When CsAlVO(PO4)2·H2O in P21/c, #14 is calculated with DFT-HSE06, the theoretical band gap is 4.36 eV.
We ran DFT-r2SCAN on Sc4Ir2Au in R-3m and found that its theoretical band gap is 0.00 eV.
We ran DFT-HSE06 on C5H5AgClN5O4 in P-1 and found that its theoretical band gap is 4.30 eV.
When Y2FeC in Immm is calculated with DFT-HSE06, the theoretical band gap is 0.00 eV.